First-principles data

ordered Ba₀.₇₅Ca₀.₂₅Te in P2/c, neutral barium vacancy defect (site 2 of 3), 32-atom supercell | DD-r²SCANH (remark: doubtful) | net spin magnetization integrated over the cell: 0.500 μB | highest spin moment of any atom: 0.157 μB